## Ca3Cu2Ga4 [C2/m]
r²SCAN results
plasma frequency: 3.57 eV
rms Fermi velocity: 4.54 ×10⁵ m/s
resistivity times mean free path: 18.9 ×10⁻¹⁶ Ω m²
lowest plasma frequency: 2.95 eV
highest plasma frequency: 4.28 eV
resistivity times mean free path along best axis: 13.9 ×10⁻¹⁶ Ω m²

## SrRhGa4Ge2 [P4/mmm]
r²SCAN results
plasma frequency: 4.28 eV
rms Fermi velocity: 7.67 ×10⁵ m/s
resistivity times mean free path: 21.5 ×10⁻¹⁶ Ω m²
lowest plasma frequency: 3.62 eV
highest plasma frequency: 4.57 eV
resistivity times mean free path along best axis: 18.8 ×10⁻¹⁶ Ω m²

## Sc4HfCo5 [P4/mmm]
r²SCAN results
plasma frequency: 4.24 eV
rms Fermi velocity: 5.52 ×10⁵ m/s
resistivity times mean free path: 16.2 ×10⁻¹⁶ Ω m²
lowest plasma frequency: 3.83 eV
highest plasma frequency: 4.43 eV
resistivity times mean free path along best axis: 14.8 ×10⁻¹⁶ Ω m²

## La2Pd5Zn [I4mm]
r²SCAN results
plasma frequency: 2.48 eV
rms Fermi velocity: 2.83 ×10⁵ m/s
resistivity times mean free path: 28.4 ×10⁻¹⁶ Ω m²
lowest plasma frequency: 2.34 eV
highest plasma frequency: 2.54 eV
resistivity times mean free path along best axis: 27.4 ×10⁻¹⁶ Ω m²

## MgAu4Al [C2/m]
r²SCAN results
plasma frequency: 7.14 eV
rms Fermi velocity: 11.2 ×10⁵ m/s
resistivity times mean free path: 11.1 ×10⁻¹⁶ Ω m²
lowest plasma frequency: 6.72 eV
highest plasma frequency: 7.46 eV
resistivity times mean free path along best axis: 10.2 ×10⁻¹⁶ Ω m²

## La3Au2Zn3 [Cmcm]
r²SCAN results
plasma frequency: 2.77 eV
rms Fermi velocity: 3.01 ×10⁵ m/s
resistivity times mean free path: 21.4 ×10⁻¹⁶ Ω m²
lowest plasma frequency: 2.45 eV
highest plasma frequency: 3.28 eV
resistivity times mean free path along best axis: 16.2 ×10⁻¹⁶ Ω m²

## Hf6In2Al [P-62m]
r²SCAN results
plasma frequency: 3.77 eV
rms Fermi velocity: 4.63 ×10⁵ m/s
resistivity times mean free path: 16.4 ×10⁻¹⁶ Ω m²
lowest plasma frequency: 1.79 eV
highest plasma frequency: 6.03 eV
resistivity times mean free path along best axis: 6.62 ×10⁻¹⁶ Ω m²

## LiCu2MnCl6 [C2/c]
r2SCAN+U results
plasma frequency: 0.67 eV
rms Fermi velocity: 1.47 ×10⁵ m/s
resistivity times mean free path: 180 ×10⁻¹⁶ Ω m²
lowest plasma frequency: 0.16 eV
highest plasma frequency: 1.13 eV
resistivity times mean free path along best axis: 64.6 ×10⁻¹⁶ Ω m²